Computed values

InGaZnO4 in the amorphous phase, O atom (bonded to 3 In and 1 Ga; 3.05 Å from the defect) at an O vacancy holding one H (charge +1; as H on metal; the missing O was bonded to 1 In, 1 Ga and 1 Zn; nearest metals Ga at 2.0 Å, In at 2.3 Å, Zn at 2.5 Å, Ga at 2.8 Å and Ga at 3.2 Å) by r²SCAN (remark: not checked against measurements; a learned potential made the glass; without the cell's charged background, about 0.2 eV higher per unit of positive charge; with the core hole its sign may differ) → initial-state O 1s core-level shift (CLS) from the mean O binding energy in the defect-free film 0.17 eV, defect-induced initial-state shift in the O 1s binding energy of the same atom 0.18 eV
a 4-atom Ni cluster on α-cristobalite SiO2(101) with 4.9 F per nm², lowest form found, unreacted with the surface by PBEsol (remark: the same calculation in r2SCAN+rVV10 missed its lab check) → energy per atom relative to the bulk metal 2.58 eV, binding energy per atom relative to free atoms (positive = bound) 2.88 eV